DFT results

Formula; Space group; System; Theory; Remark; Result
bare MgO(100); -; "surface Mg atom (bonded to 5 O, and to B of the adsorbate; level with the adsorbate-free surface's top heavy atom; one of 2 alike) beside reacted B2H6 (rearranged), coverage 0.71 per nm²"; PBEsol ΔSCF on r2SCAN+rVV10 geometries; "its lab check passed, but had no case like this; other products may be lower"; Mg 2p3/2 relative binding energy (substrate line set to zero) 0.75 eV
monoclinic zirconia; P2_1/c; substitutional calcium impurity at the zirconium site, charge -1, spin 1/2, about C1 symmetry, nucleus: Zr with 7 O at 2.03 to 2.31 Å, 4.55 Å from the atom with the most spin; HSE06; "this charge is never the stable one; the isotropic part is numerically unsure by about 3 MHz; the isotropic part lacks core polarization"; "⁹¹Zr principal hyperfine coupling constant of smallest magnitude -0.19 MHz; A(⁹¹Zr) principal value (middle in magnitude) -0.22 MHz; ⁹¹Zr hyperfine interaction tensor eigenvalue of greatest magnitude -1.36 MHz"
HfZrO4 (HZO); Cmmm; substitutional chromium impurity at the zirconium site; r2SCAN with HSE06 band edges; this method missed its lab check; "max. stable charge state q 2 e; minimum stable charge q_min -2 e"
Na on the Zn site at the 180° domain boundary on the (21-30) plane in wurtzite ZnO; -; IDB* wall with one kink per 2.5 unit cells, moving by kink propagation, q = -1, wall area per defect 89 Å²; r2SCAN+rVV10; "not checked against measurements; uncorrected for its images' field, which can attract the wall"; "energy of attraction between the defect and the domain wall (negative if they repel) 0.094 eV; abs(ΔE) between the two domains 0.000 eV"
GaAs(110) slab, initially bare, with O surface coverage of 4.4 atoms per square nanometre; -; periodic surface cell, 1.35 nm² in area; r2SCAN+rVV10; a rebuilt layer, which a real surface needn't reach; number of broken back bonds per cell 6
Ta2N; P-31m; -; r²SCAN; -; average Bader charge of N -1.85 e
monoclinic HfO2; P21/c; La on Hf's site next to Sn on Hf's site, charge -1, atom: O with 3 Hf at 2.04 to 2.16 Å, 2.7 Å from the defect; r²SCAN; -; "ground-state partial charge on oxygen from Bader analysis -1.32 e; shift in the QTAIM atomic charge of O from its value in the defect-free crystal 0.03 e"
cubic PdAl; P2_13; aluminum vacancy defect paired with an interstitial carbon atom; RPBE + defect scattering theory; not checked against measurements; residual resistivity per atomic percent in the dilute limit 32.2 μΩ cm per at.%
bare Cu(111) substrate; -; ordered monolayer of the carboxylic acid C8H8O2 (R-COOH → RCOO* + ½ H2, R = benzyl), molecular coverage 4.55 nm⁻², 2 per periodic cell; optB88-vdW on rev-vdW-DF2 geometries; not checked against measurements; reaction energy per molecule relative to the uncoated surface and gas-phase molecules (negative = favorable) -1.30 eV
amorphous InGaZnO_x (In/Ga/Zn molar ratio 2/1/2); -; "O atom (bonded to 2 In and 2 Zn; 3.53 Å from the defect) at an O vacancy holding one H (charge +1; as H on metal; the missing O was bonded to 2 Ga and 1 Zn; nearest metals Ga at 1.7 Å, Zn at 2.1 Å, Ga at 2.8 Å, Zn at 2.9 Å and In at 3.4 Å)"; r²SCAN; "such values missed their lab check; a learned potential made the glass; includes a lasting rearrangement of the glass"; "¹⁷O quadrupole coupling C_Q (eQV_zz/h) 4.01 MHz; EFG asymmetry parameter η 0.63"
substitutional Bi on the Ta site in amorphous TaB2; -; arithmetic mean over sites; r²SCAN; "not checked against measurements; a learned potential made the glass; other atoms move most in some hops; only 2 sites gave a value; sites were chosen for an easy hop of the host's atom"; hopping barrier to a neighbouring vacant Ta site 1.04 eV
amorphous In-Zn-O with In:Zn = 1:3; -; "In atom (with a share of the trapped electrons; neighbours O at 2.08, 2.09 and 2.17 Å; nearest metal In at 3.04 Å; 1.5 Å from the defect) at an O vacancy (charge 0; the missing O was bonded to 2 In and 2 Zn; nearest metals In at 1.5 Å, In at 2.0 Å, Zn at 2.5 Å, Zn at 2.9 Å and Zn at 3.0 Å)"; LAK on r2SCAN geometries; "such values missed their lab check, which had only other elements; a learned potential made the glass; includes a lasting rearrangement of the glass"; "C_Q (e²qQ/h) of ¹¹⁵In 239 MHz; EFG asymmetry parameter η 0.14"
beta-gallium oxide; C2/m; oxygen vacancy defect paired with a substitutional sulfur impurity at the oxygen site, charge +1, spin 1/2, on the O site with 3 Ga at a mean 1.91 Å and the O site with 3 Ga at a mean 1.91 Å, about C1 symmetry, nucleus: Ga with 5 O at 1.90 to 2.02 Å, 3.54 Å from the atom with the most spin; r2SCAN on HSE06 geometries; "this charge is never the stable one; the isotropic part lacks core polarization; in a test radical the isotropic part was over 25% off the all-electron value"; "⁶⁹Ga isotropic hyperfine coupling 116 MHz; axial hyperfine coupling constant b of ⁶⁹Ga (with A∥ = a + 2b) 6.31 MHz"
amorphous SiO2 surface with 1.4 free OH/nm²; -; etch step (*O)3SiF + H2O(g) → (*O)2SiF(OH) + *OH (H2O breaking the Si-O back bond), at the Si atom initially bonded to one F (1.58 Å) and three O (1.63, 1.63, 1.65 Å), 1.65 Å bond cleaved, 1.45 nm² surface cell; transition-state theory on RPBE//r2SCAN+rVV10; "r2SCAN+rVV10 missed its lab check on barriers; a higher saddle may lie on the way; one patch of a glass that a learned potential made; one site of one small amorphous model; the barrier may be largely the molecule's release from another site; the surface is metastable, as it has a lower form"; "log₁₀[r(1 Torr, 250 °C)/s⁻¹] for reaction from the gas phase (r per free site) -11.0; log₁₀[r(1 Torr, 600 °C)/s⁻¹] for reaction from the gas phase (r per free site) -5.9; log10 of the forward rate constant (s⁻¹) at 25 °C, starting from the adsorbed reactant -12.8; log10 of the forward rate constant (s⁻¹) at 250 °C, starting from the adsorbed reactant -1.9"
loss of H⁺ from [Pb(H2PO4)(H2O)4]⁺ with uptake of H2O, giving neutral [Pb(HPO4)(H2O)5] in aqueous solution; -; ligand, in any protonation state: phosphate; r2SCAN-D4/SMD//B3LYP-D4 with 12 explicit outer waters; "the same calculation in ωB97M-V/SMD missed its lab check; the method's mean absolute error on like measurements is 2.6 log units"; −log₁₀ Ka (T = 25 °C) -0.1
interstitial Ga near the interface of amorphous Al2O3 on amorphous InGa3Zn2O8; -; 1.8 Å into the amorphous InGa3Zn2O8 from interface 1, bonded to 4 O at charge +3, bonded to 3 O + 1 Zn at charge +1; HSE06; "one site in one model; a metastable level; the glass itself may hold the carrier; includes a wider rearrangement of the stack; not converged with the cell's size; this method missed its lab check; includes rebonding"; "vertical CTL (+2 → +1) referenced to the VBM of a-InGa3Zn2O8 3.37 eV; Franck-Condon relaxation energy in charge state +1 after the vertical transition from +2 1.13 eV; vertical CTL (+1 → +2) referenced to the VBM of a-InGa3Zn2O8 0.95 eV; Franck-Condon relaxation energy in charge state +2 after the vertical transition from +1 1.29 eV; mass-weighted distortion ΔQ (+2/+1) 4.4 amu^½ Å"